Computed values

two-atom system of uncharged Sb and Tl in free space, lowest state found, V(r)/(Z_1Z_2e²/4πε_0r)
functional: scalar-relativistic r²SCAN
remark: not checked against measurements; lacks spin-orbit coupling, which matters here
screening function (2 Å apart): 0.000125
screening function (2.2 Å apart): 2.84e-05
screening function (2.4 Å apart): -2.96e-05
screening function (2.6 Å apart): -5.68e-05